Calculated properties

(001)-oriented GeSi2 surface in Pmna, 5.5 Å thick hydrogen-passivated film by N12 -> valence band maximum below the vacuum level 4.89 eV